Computed values

r²SCAN run on Sr2PtZn3(111) slab (space group #69) finished: surface energy = 0.6 J/m²
B3LYP run on polonium dioxide (space group #225) finished: calculated band gap = 3.0 eV
r²SCAN+U run on Cu2Mg(PO4)2 (space group #14), temperature: 300 finished: share of the heat-carrying phonons' scattering that is by four-phonon collisions at 300 K by the Boltzmann equation in r2SCAN+U = 13.4 %, free path beyond which half of the heat is carried at 300 K by the Boltzmann equation in r2SCAN+U = 24.4 nm
BSE on r²SCAN run on Ag2CdSnSeS3 (space group Cm) finished: linear dichroism of the S K edge = 0.22 Mb, depth of the S K edge's first peak under the conduction band by the Bethe-Salpeter equation = -0.3 eV